{"compound": "BaCa7Ti8O24", "space_group": "I-4m2, no. 119", "system": "(112) face", "method": "r²SCAN", "surface energy [J/m2]": 1.43}
{"compound": "SrAuIn2", "space_group": "Cmcm", "method": "r²SCAN", "net moment [μB/atom]": 0.00}
{"compound": "FeSbTe", "space_group": "P2_1/c, no. 14", "method": "r²SCAN", "volume [Å³/atom]": 21.4}
{"compound": "NaAgAl2Se4", "space_group": "I-4, no. 82", "method": "DD-r2SCANH with spin-orbit coupling", "excess of the least direct gap over the band gap by DD-r2SCANH [eV]": 0.07}
{"compound": "Zr2Ti3Os", "space_group": "R-3m", "system": "(01-15) surface", "method": "r²SCAN", "work function [eV]": 3.61}
{"compound": "PbZr15O32", "space_group": "P1", "method": "r²SCAN", "net moment [μB/atom]": 0.00}
{"compound": "Ti5MoN6", "space_group": "C2/m", "system": "compare: mixture", "method": "RPBE against the same mixture relaxed again", "energy in RPBE above the mixture of its competing phases [meV per atom]": 36}
{"compound": "Rb2NaBiSe4", "space_group": "I-42m", "system": "(110) surface, slab: large", "method": "the study of adsorption in HSE06 (starting from r2SCAN+rVV10's structures)", "adsorption energy of H by HSE06 [eV]": 0.04}